Calculations on Mg₂PtGe₂ in C2/m with r2SCAN yield an atomic volume of 18 Å3/atom.